Calculated properties

formula	system	theory	remark	result
S substituting for Ir at the metastable form of the coincidence interface of IrAl(110) with O-terminated α-quartz SiO2(0001)	substituting for Ir 0.1 Å from the interface plane, one solute atom per 1.27 nm², matched at 10:6 surface cells, rotated by 0°, SiO2 strained by 1.4% and -0.6%	r2SCAN meta-GGA	not checked against measurements; an idealized interface, with no sites tried inside the SiO2; the partner has distorted; the clean interface may be only metastable; the host has moments that may be an artifact; the solute relaxes over 1 Å off that site	segregation energy from a substitutional site in bulk IrAl (negative if bound) -4.48 eV
Ir substituting for Al at the asymmetric 52.2° grain boundary (3 -4 0)/(2 -11 10) (Σ75) in CsCl-type IrAl	lowest arrangement found, 1.49 antisite atoms per nm²	RPBE	not checked against measurements; a lower structure may exist	segregation energy from a substitutional site in bulk IrAl (negative if bound) (mean per antisite atom) -1.95 eV